Computed values

- zinc-blende aluminum monophosphide: WC average volume per atom 20.5 A^3/atom
- HfNbC2 [P-3m1]: DFT-PBEsol lowest optical phonon frequency at Γ (imaginary shown as negative) 51.05 cm⁻¹, phonon-induced electrical resistivity parallel to the basal plane at 300 K 67.97 μΩ cm, c-axis electron-phonon resistivity at 300 K 71.58 μΩ cm, λ_ep 1.505, 300 K electron mean free path 2.208 nm
- wurtzite BAs [P63mc]: DFT-PBE electron effective mass m* 0.32 m_e
- HfPtSi (hafnium platinum silicide) [F-43m], -1.2% isotropic strain within the (001) plane: AM05+SOC hole conductivity effective mass (directional harmonic mean) 0.452 m_e, ΔE vs. the undeformed cell 3.926 meV per atom, average in-plane stress (σ_xx + σ_yy)/2 (tensile > 0) -2.855 GPa
- boron nitride [Fmm2]: rev-vdW-DF2 volumetric mass density 2.286 g cm⁻³, mean nearest-neighbor separation 1.450 angstrom, a 2.514 angstrom, length of lattice vector b 6.596 angstrom, length of lattice vector c 4.348 angstrom, shortest interatomic distance involving B 1.450 angstrom [measured: BN (zincblende, F-43m): density = 3.49 g/cm³ (ceramic, sintered compact)]
- rock-salt strontium monoselenide [Fm-3m]: DFT-PBEsol direction-averaged lattice contribution to the thermal conductivity at 300 K 15.00 W/mK, orientation-averaged phonon thermal conductivity at 300 K for isotopically pure material 15.99 W/mK
- Li2CP2 [I4/mmm]: DFT (LDA) average volume per atom 22.7 A^3/atom
- ordered In0.5Al0.5N [R3m]: PET-OMAD-S (machine-learned potential) bulk modulus B_0 159 GPa